First-principles data

We ran r2SCAN, from the elastic constants on Ba2S3 (I41md) and found that its polycrystalline longitudinal sound velocity is 3.70 km/s, its v_t (polycrystal) is 1.93 km/s and its θ_D from the elastic constants C_ij is 205 K.

We ran r2SCAN+rVV10, from the elastic constants on AgIn2AsS2 (I-4m2) and found that its polycrystalline longitudinal sound velocity is 4.04 km/s, its v_t (polycrystal) is 1.83 km/s and its θ_D from the elastic constants C_ij is 206 K.